Calculated properties

With r2SCAN, we obtain for Mg4PdAg2In (space group R-3m) a Fermi-level density of states of 0.28 per eV per atom.

With r2SCAN, we obtain for intermetallic YAgGa₂ (space group Cmcm) a Fermi-level density of states of 0.36 per eV per atom.

Calculations on intermetallic SrLa₃Ni (space group Pm3̄m) with r2SCAN yield a Fermi-level density of states of 1.50 per eV per atom.

Calculations on Al₂ZnPdRh₂Zr₃ (space group Amm2) with r2SCAN yield a Fermi-level density of states of 0.51 per eV per atom.